DFT results

bilayer of α-In2Se3-type In2S3 (fourfold side down) in AbBcA BaAcB stacking, sites lettered from the bottom, anions in capitals by optB86b-vdW (remark: not checked against measurements; rough, as the gap is nearly or fully closed; a layer's own planes slip at some shifts, so it may keep its form only by symmetry) → ΔV (top vacuum − bottom vacuum) -2599.8 mV, frequency of the shearing vibration between rigid layers 15.3 cm^-1, rigid-layer breathing mode frequency 26.3 cm^-1
thermal ALD of Ru on Ru(0001) from Ru(MeCp)2, then O2, then NH3, doses: 10 Pa for 2 s then 100 Pa for 10 s then 100 Pa for 10 s, with 5 s purges by a mean-field microkinetic model on r2SCAN+rVV10//rev-vdW-DF2 (worse than guessing on published processes) (remark: this model missed its lab check; the model has no sink for the precursor's carbon, so any that stays limits growth; self-limited growth, with solid RuO2 favoured) → net Ru growth per cycle at 300 °C 1.5 atoms/nm²
amorphous In-Ga-Zn-O (In:Ga:Zn = 3:1:2), O atom (bonded to 3 In and 1 Ga at 1.85 to 2.38 Å), defect-free, quenched sample 6 by r²SCAN (remark: such values missed their lab check; a learned potential made the glass) → oxygen-17 quadrupolar coupling C_Q 2.96 MHz, ηQ 0.88
amorphous indium-gallium oxide (1:5 In:Ga), O atom (bonded to 1 In and 3 Ga; to 1 In and 2 Ga without the defect; 2.07 Å from the defect) at an O vacancy holding one H (charge -1; as H on metal; the missing O was bonded to 3 Ga; nearest metals Ga at 2.1 Å, Ga at 2.2 Å, Ga at 2.3 Å, Ga at 3.1 Å and Ga at 3.7 Å) by LAK on r2SCAN geometries (remark: such values missed their lab check; a learned potential made the glass; metals trap two of the electrons, and in HSE06 such forms are almost never as stable as charge +1; includes a lasting rearrangement of the glass; the sign means little, as η is near 1) → oxygen-17 quadrupolar coupling C_Q -1.73 MHz
reaction CH3C* → CH2C* + H* on Si-terminated ZrSi2(021) (axes c < a < b) by harmonic transition-state theory on rev-vdW-DF2 (remark: this method missed its lab check on barriers) → 200 °C forward rate constant, log10(k/s⁻¹) 4.7, 300 °C forward rate constant, log10(k/s⁻¹) 6.0, 400 °C forward rate constant, log10(k/s⁻¹) 6.9, log10 of the reverse reaction rate per site in s⁻¹ at unit coverages and 300 °C 7.3
gaseous GeMe2(OMe)2 by PBE0-D3(BJ) → d(Ge-C), centre to ligand 1.929 Å, d(Ge-O), centre to ligand 1.780 Å, intrinsic atomic orbital charge on the central Ge 1.38 e, QTAIM charge on the central Ge 2.03 e
amorphous indium-zinc oxide (1:5 In:Zn), metal with the most spin at an O vacancy (charge +1) by LAK on r2SCAN geometries (remark: not checked against measurements; a learned potential made the glass; the isotropic part lacks core polarization; such forms are almost never the stable ones; most sites may ionize in a larger cell) → isotropic ¹¹⁵In hyperfine coupling (mean over 5 sites where that is In) 2230 MHz, lowest ¹¹⁵In Fermi contact hyperfine coupling over 5 sites where the metal in question is In 975 MHz, ¹¹⁵In contact hyperfine constant (max over sites where that atom is In, N = 5) 4050 MHz, scatter (1σ) of the isotropic ¹¹⁵In hyperfine coupling (over 5 sites where that is In) 1129 MHz, isotropic ⁶⁷Zn hyperfine coupling (mean over 6 sites where that is Zn) 206 MHz, isotropic ⁶⁷Zn hyperfine coupling (lowest of 6 sites where that is Zn) 110 MHz
gas-phase ion-pair formation e⁻ + nBuOH → nPr⁺ (rearranged) + CH2OH⁻ + e⁻, parent molecule: 1-butanol by CCSD(T)//ωB97X-D3(BJ) (remark: not checked against measurements) → reaction threshold energy from thermochemistry at 0 K 11.12 eV